Computed values

- adsorbate-free Mo(110), C atom (bonded to 2 H, C and Ru, and to 3 Mo of the surface) of intact adsorbed (2,4-dimethylpentadienyl)(ethylcyclopentadienyl)ruthenium, at a coverage of 0.89/nm²: r²SCAN+rVV10 (remark: partly dissociated, with a bond stretched by over 18%) height above the topmost non-hydrogen atom of the adsorbate-free surface 1.8 angstrom
- a-SiO2 with CH3 bonded to surface Si at 4.1 groups/nm², F atom (in C4F5; bonded to C; F-C 1.36 Å; one of 4 alike) of reacted hexafluorobutadiene (split into C5H3F5 (with CH3 from the slab, with no bond to the surface) and F (on Si)), at a coverage of 0.69/nm²: r²SCAN+rVV10 (remark: one small patch, and a learned potential made the glass; other products may be lower) height above the topmost non-hydrogen atom of the adsorbate-free surface -1.5 angstrom